Simulation summary

NbN (niobium(III) nitride) (space group P-6m2), Be dopant on a N site (Be_N), rich limits set by the pure elements or spontaneous vacancies, ignoring other compounds / optB86b-vdW on r2SCAN geometries (remark: not checked against measurements) / solution energy of Be under Nb-rich conditions, relative to bulk Be 3.25 eV / solution energy of Be under N-rich conditions, relative to bulk Be 5.92 eV
transition state of the gas-phase ligand exchange Mo(N(CH3)2)4 + Si2H6 → MoH(N(CH3)2)3 + CH3N(CH3)SiH2SiH3, triplet path, step 1 of 2 / ωB97X-D3(BJ) / imaginary-mode wavenumber (magnitude) 65 cm⁻¹ / additional inter-reactant Mo–Si bond distance 2.89 angstrom / MBO(Mo–Si) for the additional bond between reactants 1 and 2 0.21 / q_Hirshfeld (first reactant fragment) 0.12 e / net unpaired spin population on the atoms from the first reactant 1.95
amorphous oxide with a metal composition of In:Ga:Zn = 1:3:6, Zn atom (bonded to 4 O; 3.79 Å from the defect) at an O vacancy holding two H (charge 0; as two H on metals; the missing O was bonded to 4 Zn; nearest metals Zn at 1.8 Å, Zn at 2.1 Å, Zn at 2.4 Å, Zn at 2.8 Å and Ga at 3.4 Å) / r2SCAN (remark: such values missed their lab check; a learned potential made the glass) / nuclear quadrupole coupling constant C_Q of ⁶⁷Zn 17.5 MHz / quadrupolar asymmetry parameter ηQ 0.61
HfZrO4 (hafnium zirconate) (space group P21), Mn dopant on a Hf site (Mn_Hf), an ordered alloy / DD-RSH-CAM (remark: this method missed its lab check on levels) / ZPL energy for electron capture by the -1 charge state 3.86 eV / reorganisation energy λ for electron capture by a centre of charge -1 1.72 eV / average phonon energy for electron capture in charge state -1 71 meV / lower bound on the electron–phonon coupling strength (Huang–Rhys S) for electron capture at defect charge -1 24.2 / classical NMP barrier (e⁻ capture, initial charge state -1) 0.66 eV / PL band maximum ħω_max for radiative capture of a CBM electron in charge state -1 2.14 eV
amorphous SiO2 with 4.1 OH per nm², surface O atom (bonded to Si, and to Mo of the adsorbate; 0.5 Å below the adsorbate-free surface's top heavy atom; one of 2 alike) beside the adsorbed product of the step O-H* + (O)2MoCl3* → (O)3MoCl2* + HCl (earlier: MoCl5 binds at O-H and loses Cl as HCl, then the grafted group loses Cl as HCl to another O-H), coverage 0.69 per nm² / r2SCAN+rVV10 (remark: one small patch, and a learned potential made the glass; the surface is metastable, as it has a lower form; the product may have lower forms) / O–Si bond length 1.67 angstrom / O–Mo bond length to the adsorbate 1.87 angstrom
(100) ScF3 at the fivefold site, ligand transfer F* + GaCl3 → Cl* + GaFCl2, which hands Cl to a top Sc atom (originally bonded to 5 F), 1.62 nm² cell / HSE06-D3(BJ)//r2SCAN+rVV10 (remark: not checked against measurements) / pre-reaction adsorption energy, negative for a bound state -2.00 eV / reaction energy at infinite separation of both reactants and products 0.47 eV
substitutional Rh at a top-layer Al site of the Al-terminated RuAl(100) surface / rev-vdW-DF2 (remark: this method missed its lab check on pure metals) / formation energy of substitutional Rh on the Al site (referenced to the elemental solids) 1.85 eV / ΔE_seg (this site minus the equivalent site at 5.8 Å depth) -0.34 eV
NH2NH adsorbed on Rh(211) precovered with 1.7 hfac per nm², 1.78 nm² cell, hfac: hexafluoroacetylacetonate / rev-vdW-DF2 (remark: this method missed its lab check on clean surfaces; the layer rearranges into a higher form than its reference, and a lower one may exist; the layer has a lower arrangement that the search missed; the search may have missed a lower arrangement of the layer) / formation energy referenced to gas-phase NH3 and H2 0.19 eV
bare GaAs(110), C atom (bonded to 3 H and Al; one of 2 alike) of intact adsorbed AlMe2(OiPr), coverage 0.74 per nm² / HSE06 ΔSCF on r2SCAN+rVV10 geometries (remark: not checked against measurements) / C 1s core-level shift with respect to C bound to 3 H and Al in gaseous dimethylaluminum isopropoxide -1.39 eV
baddeleyite-type hafnium dioxide, Ba dopant on a Hf site complexed with a Zr dopant on a Hf site (Ba_Hf–Zr_Hf), charge -1, spin 1/2, about C1 symmetry, nucleus: Ba with 8 O at 2.38 to 3.28 Å, part of the defect, 4.43 Å from the atom with the most spin / DD-PBE0 on HSE06 geometries (remark: this charge is never the stable one; the isotropic part lacks core polarization) / isotropic ¹³⁷Ba hyperfine coupling a 88.5 MHz / anisotropic ¹³⁷Ba hyperfine parameter b (A∥ = a + 2b) 28.8 MHz
hexagonal lanthanum(III) oxide (space group P-3m1), Sr dopant on a La site complexed with a H interstitial defect (Sr_La–H_i), charge -1, spin 1/2, about Cs symmetry, nucleus: La with 7 O at 2.32 to 2.77 Å, 4.78 Å from the atom with the most spin, mean of 2 alike / HSE06 (remark: this charge is never the stable one; the isotropic part lacks core polarization) / eigenvalue of the ¹³⁹La hyperfine interaction tensor with the smallest absolute value 20.5 MHz / ¹³⁹La A-tensor principal component (intermediate in magnitude) 20.6 MHz / ¹³⁹La A-tensor principal component (largest in magnitude) 31.8 MHz
Ta (elemental tantalum) (space group P42/mnm), Ir_i diffusion / r2SCAN / Bader charge of Ir in the lowest-energy configuration -2.10 e / Ir magnetic moment in the lowest-energy configuration 0 μB / ground-state relaxation volume 20.1 Å3 / closest Ir-Ta contact in the lowest-energy structure 2.35 angstrom
a-GaZnO (Ga:Zn = 2:1), Ga atom (bonded to 4 O; 3.49 Å from the defect) at an O vacancy holding one H (charge -1; as H on metal; the missing O was bonded to 3 Ga; nearest metals Ga at 1.6 Å, Ga at 1.7 Å, Ga at 2.2 Å, Zn at 3.3 Å and Ga at 3.5 Å) / r2SCAN (remark: such values missed their lab check; a learned potential made the glass; metals trap two of the electrons) / ⁷¹Ga QCC (C_Q) 30.6 MHz / quadrupolar asymmetry parameter ηQ 0.55
AlH(CH3)2 on Al-terminated Al3Ti(110) with 8.6 preadsorbed CH3 per nm², 1.4 nm² cell / r2SCAN+rVV10//rev-vdW-DF2 (remark: the same calculation in rev-vdW-DF2 missed its lab check on clean surfaces; an adsorbed state may be short-lived; the layer has a lower arrangement that the search missed; the layer is metastable; it binds differently on the clean surface) / adsorption energy relative to that on the clean surface (positive = destabilized) 1.13 eV
adsorbate-free W(110), surface W atom (bonded to 10 W, and to C of the adsorbate; level with the adsorbate-free surface's top heavy atom; one of 3 alike) beside the adsorbed product of the step Ru(dmbd)(CO)3 → Ru(dmbd)(CO)2* + CO* (dmbd = 2,3-dimethylbutadiene), coverage 0.88 per nm² / r2SCAN ΔSCF on r2SCAN+rVV10 geometries (remark: its lab check passed, but had no case like this; the product may have lower forms) / W 4f7/2 binding energy (referenced to the Fermi level, calibrated to one measured line) 31.17 eV / W 4f7/2 chemical shift referenced to the substrate's own W 4f7/2 line -0.23 eV / W 4f7/2 XPS shift due to initial-state effects, measured from the substrate's own peak -0.19 eV / core-hole screening contribution to the W 4f7/2 BE shift relative to the substrate signal -0.04 eV
decomposition of CH3CH2I* to CH3CHI* + H* on the (0001) surface of ruthenium precovered with ethylbenzene at 1.3 molecules per square nanometer, 1.59 nm² cell, PhEt: ethylbenzene / optB88-vdW//rev-vdW-DF2 (remark: the same calculation in rev-vdW-DF2 missed its lab check on clean surfaces' barriers; any barrier to entering the layer is left out; further bonds break past the saddle; the top lies below the separated reactants or products) / ETS relative to the gas-phase reactant -0.25 eV